First-principles data

crystal & space group & system & theory & strain energy Es [meV atom⁻¹] & average in-plane stress (tensile positive) [GPa] \\
\hline
cubic Pt & Fm-3m, no. 225 & (110) plane strained biaxially by +0.5% & GFN1-xTB (tight binding) & -0.539 & -0.497 \\
rhombohedral ordered In0.5Al0.5N & R3m, no. 160 & (10-10) plane strained biaxially by -1.6% & DFT-r2SCAN & 7.315 & -5.485 \\
trigonal Pb2SnSTe2 & P3m1, no. 156 & (0001) plane strained biaxially by -0.8% & DFT-r2SCAN & 0.861 & -0.556 \\
orthorhombic ordered Ba0.5Sr0.5O2 & Cmmm, no. 65 & (100) plane strained biaxially by -0.5% & PBEsol+D3 & 0.444 & -0.982 \\